formula; space group; theory; remark; result
Pt14NbTi; P-1, #2; PBEsol; -; volume 15.1 Å3/atom
InMg2NaSe4; Ama2, #40; r2SCAN; -; formation enthalpy -1.20 eV per atom
face-centered tetragonal indium; -; HSE12; -; "mean density of states in a window of roughly ±0.2 eV centred on EF 0.343 states/eV per atom; mean Fermi speed 19.04 10⁵ m/s"
C22H24Te4; P-1, #2; rVV10; doubtful; CBM effective mass 5.12 m_e